First-principles data

Within hybrid DFT (HSE06), Au substituting for Pd (site 1 of 2) in MgPd2Cu (I4/mmm) (1 in 16) (remark: doubtful: it includes the strain energy of another functional's geometry) is found to have a substitutional energy of 0.59 eV.